Calculated properties

With a dielectric-dependent hybrid + spin-orbit coupling, we obtain for the interface of AgNb$_x$Sb$_{1-x}$O$_3$ (x = 0.75) with KNbO$_3$, coherently strained to (001)-oriented SrTiO$_3$ (remark: this method failed a lab check: barrier for electrons) a CBO (KNbO$_3$ relative to AgNb$_{0.75}$Sb$_{0.25}$O$_3$) of -0.137 eV. Calculations on the interface of GaAs with Al$_{0.625}$Ga$_{0.375}$As$_{0.6875}$P$_{0.3125}$, coherently strained to (001)-oriented AlAs with HSE06 + spin-orbit coupling yield a CBO (Al$_{0.625}$Ga$_{0.375}$As$_{0.6875}$P$_{0.3125}$ relative to GaAs) of 0.155 eV, a VBO (GaAs relative to Al$_{0.625}$Ga$_{0.375}$As$_{0.6875}$P$_{0.3125}$) of 0.453 eV, a calculated bandgap of GaAs of 1.271 eV and a calculated bandgap of Al$_{0.625}$Ga$_{0.375}$As$_{0.6875}$P$_{0.3125}$ of 1.880 eV. With a dielectric-dependent hybrid + spin-orbit coupling, we obtain for the interface of β-Ga$_2$O$_3$ with β-Al$_{1.25}$In$_{0.25}$Ga$_{0.5}$O$_3$, coherently strained to (010)-oriented β-Al$_{0.25}$Ga$_{1.75}$O$_3$ a CBO (β-Al$_{1.25}$In$_{0.25}$Ga$_{0.5}$O$_3$ relative to β-Ga$_2$O$_3$) of 0.746 eV, a calculated bandgap of β-Ga$_2$O$_3$ of 5.107 eV and a calculated bandgap of β-Al$_{1.25}$In$_{0.25}$Ga$_{0.5}$O$_3$ of 5.965 eV. With HSE06 + spin-orbit coupling, we obtain for the interface of In$_x$Al$_{1-x}$As (x = 0.0625) with GaAs, coherently strained to (001)-oriented GaAs a CBO (GaAs relative to In$_{0.0625}$Al$_{0.9375}$As) of -0.116 eV, a VBO (In$_{0.0625}$Al$_{0.9375}$As relative to GaAs) of -0.503 eV, a calculated bandgap of In$_{0.0625}$Al$_{0.9375}$As of 1.923 eV and a calculated bandgap of GaAs of 1.304 eV. Calculations on the interface of Al$_x$Ga$_{1-x}$N (x = 0.0625) with In$_{0.375}$Al$_{0.5}$Ga$_{0.125}$N, coherently strained to (0001)-oriented GaN with HSE06 + spin-orbit coupling yield a CBO (In$_{0.375}$Al$_{0.5}$Ga$_{0.125}$N relative to Al$_{0.0625}$Ga$_{0.9375}$N) of -0.580 eV, a calculated bandgap of Al$_{0.0625}$Ga$_{0.9375}$N of 3.346 eV and a calculated bandgap of In$_{0.375}$Al$_{0.5}$Ga$_{0.125}$N of 2.466 eV. With a dielectric-dependent hybrid + spin-orbit coupling, we obtain for the interface of KTaO$_3$ with K$_x$Ag$_{1-x}$TaO$_3$ (x = 0.5), coherently strained to (001)-oriented La$_{0.5}$Y$_{0.5}$Ga$_{0.75}$In$_{0.25}$O$_3$ (remark: this method failed a lab check: barrier for electrons) a CBO (K$_{0.5}$Ag$_{0.5}$TaO$_3$ relative to KTaO$_3$) of 0.090 eV. With HSE06 + spin-orbit coupling, we obtain for GaAs/GaAs0.6875P0.3125 on GaAs(110) a CBO (GaAs$_{0.6875}$P$_{0.3125}$ relative to GaAs) of 0.099 eV, a VBO (GaAs relative to GaAs$_{0.6875}$P$_{0.3125}$) of 0.101 eV, a calculated bandgap of GaAs of 1.304 eV and a calculated bandgap of GaAs$_{0.6875}$P$_{0.3125}$ of 1.505 eV. With HSE06 + spin-orbit coupling, we obtain for the interface of In$_{0.4375}$Ga$_{0.5625}$As$_{0.4375}$P$_{0.5625}$ with In$_x$Al$_{1-x}$As (x = 0.125), coherently strained to (110)-oriented GaAs a CBO (In$_{0.125}$Al$_{0.875}$As relative to In$_{0.4375}$Ga$_{0.5625}$As$_{0.4375}$P$_{0.5625}$) of 0.118 eV, a VBO (In$_{0.4375}$Ga$_{0.5625}$As$_{0.4375}$P$_{0.5625}$ relative to In$_{0.125}$Al$_{0.875}$As) of 0.243 eV, a calculated bandgap of In$_{0.4375}$Ga$_{0.5625}$As$_{0.4375}$P$_{0.5625}$ of 1.453 eV and a calculated bandgap of In$_{0.125}$Al$_{0.875}$As of 1.813 eV. With HSE06 + spin-orbit coupling, we obtain for the interface of Hg$_x$Cd$_{1-x}$Te (x = 0.3125) with Cd$_x$Mg$_{1-x}$Te (x = 0.1875), coherently strained to (001)-oriented MgTe a CBO (Cd$_{0.1875}$Mg$_{0.8125}$Te relative to Hg$_{0.3125}$Cd$_{0.6875}$Te) of 1.177 eV, a VBO (Hg$_{0.3125}$Cd$_{0.6875}$Te relative to Cd$_{0.1875}$Mg$_{0.8125}$Te) of 0.744 eV, a calculated bandgap of Hg$_{0.3125}$Cd$_{0.6875}$Te of 0.683 eV and a calculated bandgap of Cd$_{0.1875}$Mg$_{0.8125}$Te of 2.604 eV. With HSE06 + spin-orbit coupling, we obtain for Al0.5Ga0.5As0.875Sb0.125/GaAs on GaAs(001) a CBO (GaAs relative to Al$_{0.5}$Ga$_{0.5}$As$_{0.875}$Sb$_{0.125}$) of -0.316 eV, a VBO (Al$_{0.5}$Ga$_{0.5}$As$_{0.875}$Sb$_{0.125}$ relative to GaAs) of -0.041 eV, a calculated bandgap of Al$_{0.5}$Ga$_{0.5}$As$_{0.875}$Sb$_{0.125}$ of 1.662 eV and a calculated bandgap of GaAs of 1.304 eV. Calculations on CaZr0.25Ti0.75O3/KSbO3 on SrTiO3(001) with a dielectric-dependent hybrid + spin-orbit coupling (remark: this method failed a lab check: barrier for electrons) yield a CBO (KSbO$_3$ relative to CaZr$_{0.25}$Ti$_{0.75}$O$_3$) of -3.064 eV. Calculations on In0.5625Ga0.4375P/GaAs on GaAs(001) with HSE06 + spin-orbit coupling yield a CBO (GaAs relative to In$_{0.5625}$Ga$_{0.4375}$P) of -0.102 eV, a VBO (In$_{0.5625}$Ga$_{0.4375}$P relative to GaAs) of -0.428 eV, a calculated bandgap of In$_{0.5625}$Ga$_{0.4375}$P of 1.835 eV and a calculated bandgap of GaAs of 1.304 eV.